DFT results

rhombohedral TiVC₂ (R3̄m) ((112̄0) biaxial strain, ε = +1%) was studied in DFT (r2SCAN), where its lattice constant c equals 14.85 Å, its density equals 5.290 g/cm³, its mean distance to the nearest neighbour equals 2.110 Å, its shortest distance from Ti to its first shell of neighbours equals 2.151 Å, its longest distance from Ti to its first shell of neighbours equals 2.165 Å and its strain normal to the (11-20) plane equals -0.494 %.